According to DFT-r2SCAN, BaMgSiS4 [P21/m, No. 11] has a formation energy from the elements of -1.53 eV atom⁻¹.
At the r²SCAN+U level, KBe3VF9 [P-6c2, No. 188] shows a formation energy from the elements of -3.38 eV atom⁻¹.